{"formula": "ZnMgO₂", "sg": "Pbam", "xc": "DFT (r2SCAN)", "formation energy from the elements [eV per atom]": -2.23}
{"formula": "AlCd₂CuTe₄", "sg": "I4̄2m", "xc": "r2SCAN+rVV10", "formation energy from the elements [eV per atom]": -0.44}
{"formula": "ZrAl₂Te₄", "sg": "R3m", "xc": "rev-vdW-DF2", "formation energy from the elements [eV per atom]": -0.53}
{"formula": "NbSc₃CN₃", "sg": "I4̄3m", "xc": "DFT (r2SCAN)", "formation energy from the elements [eV per atom]": -1.75}
{"formula": "BaMg3GeN4", "sg": "P-1", "xc": "DFT (r2SCAN)", "formation energy from the elements [eV per atom]": -0.87}
{"formula": "AlBeTi₃₅Hf₁₁", "sg": "Pm", "xc": "DFT (r2SCAN)", "formation energy from the elements [eV per atom]": 0.02}
{"formula": "Ti₃Bi₄O₁₂", "sg": "R3̄", "xc": "DFT (r2SCAN)", "formation energy from the elements [eV per atom]": -2.22}
{"formula": "Li3Zn3GaAs4", "sg": "P-43m", "xc": "DFT (r2SCAN)", "formation energy from the elements [eV per atom]": -0.57}
{"formula": "Co₂YB₂", "sg": "I4/mmm", "xc": "DFT (r2SCAN)", "formation energy from the elements [eV per atom]": -0.52}
{"formula": "Si₃SbAs₂", "sg": "C2/m", "xc": "r2SCAN+D4", "formation energy from the elements [eV per atom]": -0.03}
{"formula": "SnTi₃Pb₂SrBa₅O₁₈", "sg": "Cm", "xc": "DFT (r2SCAN)", "formation energy from the elements [eV per atom]": -2.73}
{"formula": "ZnMgS₂", "sg": "F4̄3m", "xc": "hybrid DFT (HSE06)", "formation energy from the elements [eV per atom]": -1.26}